Ta2Mo (space group I4/mmm), neutral Ta-on-Mo antisite, 27-atom cell / r²SCAN / mean outward shift of the defect site's first shell of neighbours: 0.037 Å / largest shift of a host atom: 0.037 Å
rubidium strontium chloride (RbSrCl3) (space group Pnma, #62), (001)-oriented surface, slab thickness = 3.8 Å / PBEsol / surface energy: 0.27 J/m2
barium chromium copper fluoride (Ba4CrCuF12) (space group C2/m, #12) / PET-OMat-S (machine-learned potential) (remark: doubtful: the cell and its end members may not have kept one structure) / energy of mixing from Ba2CuF6 and Ba2CrF6 in the Cmce structure: -53.49 meV/atom
TlCrOsO6 (space group P312) / PBEsol+U / net magnetic moment: 0.34 μB/atom
MgZrRhIn (space group F-43m) / sX-LDA / calculated smallest direct gap: 1.042 eV / hole mass (harmonic mean over directions): 0.788 m_e
Ca2CrPO7 (space group Cm) / HSE06 (remark: doubtful) / calculated widest gap near the Fermi level: 2.343 eV
hafnium platinum selenide (Hf3Pt2Se10) (space group C2/m, #12) / r2SCAN+D3(BJ) / calculated band gap: 0.61 eV
intermetallic WMo(100) surface (space group P4/nmm, #129), slab thickness = 4.4 Å / LDA / calculated band gap: 0.00 eV
AlPS3Se (space group P1, #1) / M06-HF / calculated widest gap near the Fermi level: 8.400 eV / calculated gap between filled and empty levels: 8.400 eV
TlHfS2F (space group P21/m), (010) surface, 12.7 Å film / HISS+SOC / calculated smallest direct gap: 2.559 eV
yttrium copper silicide (YCuSi) (space group P-6m2, #187), (11-20)-oriented surface, slab thickness = 8.1 Å / PBEsol / work function: 3.77 eV
intermetallic Ca2YCu2 (space group P4/mbm, #127), substitutional Mn impurity at the Cu site, 1 in every 12 substituted / r²SCAN / substitution energy: 0.79 eV